gaseous GeCl3(SMe), name: trichloro(methanethiolato)germane by ωB97X-D3(BJ) -> largest Cl–Ge–S bond angle 112 °